crystal & case & theory & remark & binding energy Eb of the aluminum 2p3/2 level with respect to the vacuum level of the surface without adsorbates (calibrated to one measured line) [eV] \\
\hline
Al2O3 (amorphous, 7.2 surface F per nm²) & surface Al atom (bonded to 3 O and F; 1.7 Å below the adsorbate-free surface's top heavy atom) beside reacted InMe3 (split into C2H6In (on F) and CH3 (on Al)), coverage 0.90 × 10¹⁴ cm⁻² & HSE06 ΔSCF on r²SCAN+rVV10 geometries & its lab check passed, but had no case like this; one small patch, and a learned potential made the glass; the surface is metastable, as it has a lower form; its calibration, in a metal, may not carry over; other products may be lower & 80.54 \\